formula  space group  system  theory  remark  result
(100)-oriented Co3ZnGa2 surface  P4/mmm  terminated by 3 Co, with ZnGa2 beneath and, on the other side, ZnGa2-terminated, with 3 Co beneath  DFT-r2SCAN  -  mean surface energy γ 2.05 J/m^2; directionally averaged mean tensile surface stress f 2.1 N/m
In2Te  Cmcm  (010) surface, ending in Te over In  r2SCAN+rVV10  -  surface energy γ 0.48 J/m^2
Mg9Si5  P63/m  (0001) surface, ending in Mg3Si over Si and, on the other side, ending in Si over Mg3Si  DFT-r2SCAN  -  mean surface energy γ 0.98 J/m^2; directionally averaged mean tensile surface stress f -0.7 N/m
Sn0.75Pt0.25O2  P42/mnm  random alloy  DFT-HSE06  -  calculated band gap Eg 2.71 eV
(100)-oriented BaCuAgSb2 surface  P4/nmm  BaCuAgSb2-terminated, with BaCuAgSb2 beneath  r2SCAN+rVV10  -  electron work function 4.00 eV
ordered In0.875Al0.125As  F-43m  arsenic on the aluminum site, in the growth environment that most promotes this defect  r2SCAN+rVV10 with HSE06 band edges  further charges may be stable  formation energy with the Fermi level at midgap 1.10 eV
SrTi4O8  P-1  (011) surface, ending in half a plane of O over half a plane of O and Ti  r2SCAN+U  -  change in distance of the outermost O atoms from the slab midplane on relaxation -0.13 Å
Ba3SnTeS4  Cmcm  fluorine replacing sulfur, Wyckoff site 8f, x = 0, y = 0.11, z = 0.55  r2SCAN+rVV10 with HSE06 band edges  -  E(-/+) - E_VBM 1.15 eV; E_CBM - E(-/+) 1.61 eV
Ca3Ti2O7  Cmc2_1  calcium vacancy defect, Wyckoff site 8b, x = 0.19, y = 0.24, z = 0.08, growth conditions minimizing the defect formation energy  r2SCAN with HSE06 band edges  -  charge-state +4 formation energy (EF at the VB maximum) 0.00 eV; charge-state +3 formation energy (EF at the VB maximum) -0.01 eV; charge-state +2 formation energy (EF at the VB maximum) 0.91 eV; charge-state +1 formation energy (EF at the VB maximum) 2.03 eV; charge-state -2 formation energy (EF at the VB maximum) 5.75 eV
ordered Mg0.75Zn0.25S  P-43m  thulium replacing zinc  r2SCAN with HSE06 band edges  further charges may be stable  full width at half maximum of the emission band at 300 K for hole capture at charge 0 0.55 eV
Hg-1212 (Hg-1212)  -  (103)-oriented surface, O-terminated, with O and Ba beneath, from the bulk band edges  DFT-r2SCAN  -  IP 3.98 eV
ordered AgGa0.5Al0.5S2  I-4  hydrogen in an interstitial position, in the growth environment that most promotes this defect  r2SCAN with HSE06 band edges  -  charge-state +1 formation energy (EF at the VB maximum) 0.22 eV; charge-state 0 formation energy (EF at the VB maximum) 2.47 eV; charge-state -1 formation energy (EF at the VB maximum) 4.00 eV
C2H10N2O6P2Zn2  P2_1/c  chlorine replacing oxygen, crystallographic site 4e, x/a = 0.43, y/b = 0.73, z/c = 0.2  r2SCAN+rVV10 with HSE06 band edges  -  E(0/+) - E_VBM 3.70 eV; donor ionization energy (0/+) 3.39 eV; acceptor ionization energy (-/0) 3.90 eV; E_CBM - E(-/0) 3.20 eV
zinc-blende CdS  F-43m  Y on Cd's site  DD-RSH-CAM  further charges may be stable  E(0/+) - E_VBM 2.66 eV; donor ionization energy (0/+) 0.03 eV
CdxSr1−xCN2 (x = 0.733)  R-3m  substitutionally disordered alloy  DFT-r2SCAN  -  average volume per atom 14.1 Å³ per atom
(112)-oriented scheelite scandium vanadate surface  -  O-terminated, with 2 O beneath, from the bulk band edges  DFT-HSE06  -  IP 8.64 eV